{"formula": "electron-impact ion-pair formation from gas-phase CFBr giving CF⁺ and Br⁻", "xc": "PBE0-D3(BJ)//ωB97X-D3(BJ)", "remark": "not checked against measurements", "thermochemical reaction threshold ΔE(0 K) [eV]": 8.89}
{"formula": "isolated neutral Te–La atom pair", "case": "lowest state found, V(r)/(Z_1Z_2e²/4πε_0r)", "xc": "scalar-relativistic r2SCAN", "remark": "not checked against measurements", "ratio of the interatomic potential to the unscreened nuclear Coulomb repulsion at 0.8 Å": 0.0147, "ratio of the interatomic potential to the unscreened nuclear Coulomb repulsion at 0.9 Å": 0.0106, "ratio of the interatomic potential to the unscreened nuclear Coulomb repulsion at 1 Å": 0.00768, "ratio of the interatomic potential to the unscreened nuclear Coulomb repulsion at 1.1 Å": 0.00570}